Calculated properties

r2SCAN+D3(BJ) run on Zn2SnSiN4 (I-4) finished: formation energy per atom = -0.55 eV/atom
DFT (PBEsol) run on Sn4AsI3Br2 (C2/m) finished: formation energy per atom = -0.58 eV/atom
rVV10 run on RhVTa2 (P4/mmm) finished: formation energy per atom = -0.29 eV/atom
rev-vdW-DF2 run on SnAl2ZnO6 (P-3m1) finished: formation energy per atom = -2.30 eV/atom
DFT (r2SCAN) run on Lu3SeP2 (Immm) finished: formation energy per atom = -1.90 eV/atom
PBEsol+D3(BJ) run on PbAl2Br6 (R3) (remark: doubtful: it includes the strain energy of another functional's geometry) finished: formation energy per atom = -1.11 eV/atom
hybrid DFT (HSE06) run on GaInLi2Ag4 (P4/mmm) finished: formation energy per atom = -0.23 eV/atom
hybrid DFT (HSE06) run on WNb (P4/nmm) (remark: doubtful: it includes the strain energy of another functional's geometry) finished: formation energy per atom = -0.05 eV/atom
MACE-MPA-0 (machine-learned potential) run on Al2In2Sb3As (R3m) finished: formation energy per atom = -0.17 eV/atom
DFT (PBEsol) run on RhNbGe (F-43m) finished: formation energy per atom = -0.60 eV/atom
DFT (PBEsol) run on Al2S2IBr (Cm) (remark: doubtful: it includes the strain energy of another functional's geometry) finished: formation energy per atom = -1.05 eV/atom
LAK run on CdAgCuSiS2Te2 (C2) (remark: doubtful: it includes the strain energy of another functional's geometry) finished: formation energy per atom = -0.42 eV/atom
N12 run on MoV2S5Te (P3m1) (remark: doubtful: it includes the strain energy of another functional's geometry) finished: formation energy per atom = -0.70 eV/atom
PET-OMAD-S (machine-learned potential) run on InHf3N (Cmcm) finished: formation energy per atom = -0.97 eV/atom
RPA@PBEsol run on TaVCrRu (P4mm) (remark: doubtful: it includes the strain energy of another functional's geometry) finished: formation energy per atom = -0.28 eV/atom
MACE-MPA-0 (machine-learned potential) run on MgScCu (P-62m) finished: formation energy per atom = -0.17 eV/atom